Simulation summary

## PdPS(001) surface in P213, 5.8 Å thick layer
PBEsol results
work function Φ: 5.2 eV

## TiTaMoCo(110) surface in F-43m, 4.3 Å thick layer
r2SCAN results
work function Φ: 4.3 eV

## SrAuP in Cmc21, (010) surface, 11.5 Å film
PBEsol results
work function Φ: 3.9 eV

## NiAuSn6(10-10) surface in R-3, 9.2 Å thick layer
PBEsol results
work function Φ: 4.1 eV